Calculations on hexagonal Be (#194) with OFR2 (remark: the same as without the splitting, since it has no polar mode) yield a frequency of the highest optical mode at Γ with LO–TO splitting of 707 cm-1.
Calculations on orthorhombic Li₂GeO₃ (#36) with r2SCAN+D4 yield a frequency of the highest optical mode at Γ with LO–TO splitting of 908 cm-1.